When F on O's site next to Sn on Si's site in alpha-quartz SiO2 (P3221) (charge 0, spin 1/2, about C1 symmetry, nucleus: O with 1 Si at 1.61 Å and 1 Sn at 1.96 Å, 1.96 Å from the atom with the most spin) is calculated with r2SCAN on HSE06 geometries, the quadrupole coupling eQVzz/h of ¹⁷O is -4.30 MHz and the net spin on the atom (in its Voronoi cell) is 0.114 electrons.